{"formula": "Co2 Si1 Zn1", "case": "film, in (110) orientation,, around 11 Å in thickness, indices relative to the ordered structure's axes, outermost Co exchanged for Ni", "xc": "GGA-PBEsol", "DOS near EF (about ±0.2 eV) [states/eV per atom]": 0.514, "spin polarization ratio near the Fermi energy [%]": -1.65}